Calculated properties

Q: What does DFT (r2SCAN) give for Fe₅Ir [P4/mmm, tetragonal]?
A: The shear modulus is 89.2 GPa, the Young's modulus is 233 GPa, the Poisson ratio is 0.31, the density is 10.6 g/cm³, the hydrostatic bulk modulus is 202 GPa and the universal anisotropy index is 0.62.

Task: estimate the DFT (r2SCAN) result for Ta₁₀Ge₇ [P-31m, trigonal].
Answer: shear modulus 98.6 GPa, Young's modulus 255 GPa, Poisson ratio 0.29, density 13.7 g/cm³, hydrostatic bulk modulus 204 GPa and universal anisotropy index 0.22

Task: estimate the DFT (r2SCAN) result for Sr₃LaIn₂ [Pmc2₁, orthorhombic].
Answer: shear modulus 12.9 GPa, Young's modulus 33.0 GPa, Poisson ratio 0.28, density 4.68 g/cm³, hydrostatic bulk modulus 24.6 GPa and universal anisotropy index 0.91

Q: What does DFT (r2SCAN) give for Ti2MnPt [P4/mmm]?
A: The shear modulus is 75.5 GPa, the Young's modulus is 202 GPa, the Poisson ratio is 0.34, the density is 10.1 g/cm³, the hydrostatic bulk modulus is 204 GPa and the universal anisotropy index is 0.03.

Task: estimate the DFT (r2SCAN) result for Mg4Ag2Ga [R-3m].
Answer: shear modulus 19.0 GPa, Young's modulus 51.0 GPa, Poisson ratio 0.34, density 4.53 g/cm³, hydrostatic bulk modulus 53.0 GPa and universal anisotropy index 2.5

Task: estimate the DFT (r2SCAN) result for ZnTa₂O₆ [P4₂/mnm, tetragonal].
Answer: shear modulus 90.6 GPa, Young's modulus 237 GPa, Poisson ratio 0.31, density 8.42 g/cm³, hydrostatic bulk modulus 204 GPa and universal anisotropy index 1.1

Task: estimate the r²SCAN+rVV10 result for MnSn₃Te₄ [Cmmm, orthorhombic].
Answer: shear modulus 28.2 GPa, Young's modulus 71.0 GPa, Poisson ratio 0.26, density 6.41 g/cm³, hydrostatic bulk modulus 49.0 GPa and universal anisotropy index 1.9

Task: estimate the DFT (r2SCAN) result for YMg₂Si₂ [I4/mmm, tetragonal].
Answer: shear modulus 37.6 GPa, Young's modulus 96.4 GPa, Poisson ratio 0.28, density 3.20 g/cm³, hydrostatic bulk modulus 73.3 GPa and universal anisotropy index 0.29